[r2SCAN meta-GGA] Ti2NbC3 in Immm, orthorhombic: magnetic moment per atom = 0.00 μB per atom